Calculated properties

Pr2O2(CO3) in #63 by DFT (r2SCAN) -> heat of formation -2.94 eV per atom
NiAuIn2 in #164 by DFT (r2SCAN) -> heat of formation -0.22 eV per atom
NaCuUSe4 in #11 by DFT (r2SCAN) -> heat of formation -1.03 eV per atom
Rb3Bi3NpS8 in #166 by r²SCAN+rVV10 -> heat of formation -1.12 eV per atom
SrAg2TeO6 in #14 by DFT (r2SCAN) -> heat of formation -1.16 eV per atom
Cs2RbHgF5 in #71 by DFT (r2SCAN) -> heat of formation -2.46 eV per atom
CaF in #129 by r²SCAN+rVV10 -> heat of formation -3.17 eV per atom
Cs3TaTe4 in #217 by r²SCAN+rVV10 -> heat of formation -0.98 eV per atom
RaRe2O6 in #65 by DFT (r2SCAN) -> heat of formation -2.04 eV per atom
Ba2CrUO6 in #225 by r²SCAN+U -> heat of formation -3.22 eV per atom
Ag8AuIn2 in C2/m by DFT (r2SCAN) -> heat of formation -0.04 eV per atom
RbLiSr2I6 in R3 by r²SCAN+rVV10 -> heat of formation -1.74 eV per atom
PbAsO2Cl in P212121 by DFT (r2SCAN) -> heat of formation -1.37 eV per atom
Cu6ScO8Cl in #225 by DFT (r2SCAN) -> heat of formation -1.28 eV per atom
Cu3As4O6F6 in Cm by DFT (r2SCAN) -> heat of formation -1.49 eV per atom
AgNiF6 in P21/c by r²SCAN+U -> heat of formation -1.48 eV per atom
Li4Mn2Ti3V3O16 in P1 by r²SCAN+U -> heat of formation -2.66 eV per atom
SrBiSb in P21/m by r²SCAN+rVV10 -> heat of formation -0.76 eV per atom
Sr2Co(SeO3)2Cl2 in #14 by r²SCAN+U -> heat of formation -1.94 eV per atom
KAg2AcI6 in #148 by r²SCAN+rVV10 -> heat of formation -1.08 eV per atom
Y2Rh3Cu in #166 by DFT (r2SCAN) -> heat of formation -0.66 eV per atom
C13H10FNO in #2 by r²SCAN+rVV10 -> heat of formation -0.18 eV per atom
TiFe3Si2 in #164 by DFT (r2SCAN) -> heat of formation -0.44 eV per atom
SrFeNpO5 in C2/c by r²SCAN+U -> heat of formation -2.73 eV per atom
Cd2SnAs4 in #62 by r²SCAN+rVV10 -> heat of formation -0.14 eV per atom
Sr6RhAg2 in P21/c by DFT (r2SCAN) -> heat of formation -0.20 eV per atom
Rb3Li2UCl9 in P-3m1 by r²SCAN+U -> heat of formation -2.17 eV per atom
Be4B6O12Se in #217 by DFT (r2SCAN) -> heat of formation -2.60 eV per atom
Mg2Pd2Bi in #127 by DFT (r2SCAN) -> heat of formation -0.48 eV per atom
Pd3Si in #12 by DFT (r2SCAN) -> heat of formation -0.54 eV per atom [experiment: Pd3Si (Pnma): formation enthalpy -253 kJ/mol, or -0.655 eV/atom (298 K)]
Rb2Ce2Se5 in Cmce by r²SCAN+rVV10 -> heat of formation -1.76 eV per atom
Na2CrHf2S6 in #12 by DFT (r2SCAN) -> heat of formation -1.59 eV per atom